Calculated properties

When the etch step (*O)SiF(CH3)2 + HF(g) + H2O(g) → *OH + H2O(g) + SiF2(CH3)2(g) (HF breaking the last Si-O back bond, with H2O as the proton's relay) on α-cristobalite SiO2(101) with 4.9 single silanols per nm² (1.63 nm² cell) is calculated with transition-state theory on rev-vdW-DF2//r2SCAN+rVV10 (remark: r2SCAN+rVV10 missed its lab check on barriers; the products lie above the transition state), the log10 of the rate constant of crossing the barrier in s⁻¹ (from the adsorbed state, 25 °C) is -1.7, the log10 of the rate constant of crossing the barrier in s⁻¹ (from the adsorbed state, 250 °C) is 4.1 and the log10 of the rate constant of crossing the barrier in s⁻¹ (from the adsorbed state, 600 °C) is 7.2.